{"compound": "amorphous In-Ga-Zn oxide (In:Ga:Zn = 2:3:1)", "system": "Ga atom (bonded to 4 O at 1.84 to 1.90 Å), defect-free, quenched sample 4", "method": "LAK on r2SCAN geometries", "remark": "such values missed their lab check; a learned potential made the glass", "quadrupole interaction constant C_Q of the ⁷¹Ga nucleus [MHz]": 12.4}
{"compound": "a bilayer of GaSe-type Ga2SeTe (Se-Ga-Ga-Te from the bottom) on SnSe2 in AbC BccB stacking", "system": "sites lettered from the bottom, anions in capitals, strained to a common lattice", "method": "optB86b-vdW", "remark": "not checked against measurements; rough, as the gap is nearly or fully closed; sensitive to the choice of valence shells", "energy relative to AbC AbbA stacking [meV per unit cell]": 12.31, "interlayer distance between facing atomic planes [Å]": 3.113}
{"compound": "TiSi₂O₆ (amorphous)", "system": "one Ne atom, lowest-energy interstitial site of one cell, centre 3.03 Å from the nearest pristine host atom, shortest contact with the host Ne···O 3.03 Å", "method": "r2SCAN on r2SCAN+rVV10 geometries", "remark": "not checked against measurements; a learned potential made the glass", "E(host + dissolved gas) − E(host) − E(free gas) [eV]": -0.07}
{"compound": "inward diffusion of F at the Rh(100) surface", "system": "1.7 F atoms/nm², from its most stable site on the surface to that 2.15 to 4.3 Å deep", "method": "BEEF-vdW + harmonic transition-state theory on rescaled rev-vdW-DF2 geometries and vibrations", "remark": "not checked against measurements; the saddle leads to a state with a displaced host atom", "log₁₀ rate constant (s⁻¹) at 200 °C": -43.0, "log₁₀ rate constant (s⁻¹) at 300 °C": -33.4, "log₁₀ rate constant (s⁻¹) at 400 °C": -26.7}